Formula	Space group	System	Theory	Remark	Result
(100) Co2SrGeN surface	Cmcm	slab thickness = 7.8 Å	PBEsol	-	electronic density of states near the Fermi level (within about 0.2 eV) 0.799 states/eV per atom
CrAg2O2	P-3m1	neutral Cr-site vacancy (V(Cr)), 35 atoms per supercell, pure elements as reference	r²SCAN+rVV10	doubtful: it includes the strain energy of another functional's geometry	E_f 5.99 eV